{"formula": "product complex of the gas-phase ligand exchange Rh(acac)(cod) + Al(CH3)3 → Rh(CH3)(cod) + Al(acac)(CH3)2", "case": "singlet; acac: acetylacetonate, cod: 1,5-cyclooctadiene", "xc": "ωB97M-V//ωB97X-D3(BJ)", "remark": "not checked against measurements", "enthalpy at 298 K relative to the separated reactants [kJ/mol]": -161.3}
{"formula": "gas-phase dissociative ionization e⁻ + AlMe(OMe) → Al(OMe)⁺ + CH3 + 2 e⁻", "xc": "CCSD(T)//ωB97X-D3(BJ)", "remark": "not checked against measurements", "thermochemical threshold energy at 0 K [eV]": 10.07}